Computed values

Pd₈Fe (I4/mmm, No. 139) (opposite spins on successive (101) layers) was studied in r²SCAN, where its density of states within about 0.4 eV of the Fermi level equals 1.081 states/eV per atom, its largest spin moment on one atom equals 3.605 μB and its energy relative to the ferromagnetic start equals 186.6 meV per Fe atom.
CoCr₃ (Pm-3n, No. 223) (with the lattice vectors of Cr₃Pd) was studied in PBEsol, where its density of states within about 0.2 eV of the Fermi level equals 1.351 states/eV per atom, its spin polarisation near the Fermi level equals -13.91 % and its largest spin moment on one atom equals 0.992 μB.
ZnLiNaSe₂ (P3m1, No. 156) was studied in PBEsol, where its lowest optical phonon at the zone centre (negative if imaginary) equals 75.31 cm⁻¹.
Hf2TaS5Te (P3m1) (+1.6% biaxial strain in the (0001) plane, other dimensions held) was studied in r²SCAN+D3(BJ), where its mean distance to the nearest neighbour equals 2.563 Å, its shortest distance from S to its first shell of neighbours equals 2.503 Å and its longest distance from S to its first shell of neighbours equals 2.545 Å.